formula & space group & method & result \\
\hline
SrIr2O6 & No. 162 & r²SCAN & mean Bader basin volume (Sr) 17.8 Å³; mean Bader basin volume (Ir) 11.8 Å³; mean Bader basin volume (O) 14.2 Å³ \\
Rb4AuHBr2 & P2/m & r2SCAN+rVV10 & mean Bader basin volume (Rb) 30.7 Å³; mean Bader basin volume (Au) 49.9 Å³; mean Bader basin volume (H) 28.3 Å³; mean Bader basin volume (Br) 48.3 Å³ \\
Na2GaRhO4 & No. 10 & r²SCAN & mean Bader basin volume (Na) 7.5 Å³; mean Bader basin volume (Ga) 7.3 Å³; mean Bader basin volume (Rh) 12.2 Å³; mean Bader basin volume (O) 12.3 Å³ \\
Zn3In2S6 & No. 156 & r2SCAN+rVV10 & mean Bader basin volume (Zn) 13.2 Å³; mean Bader basin volume (In) 16.7 Å³; mean Bader basin volume (S) 26.8 Å³ \\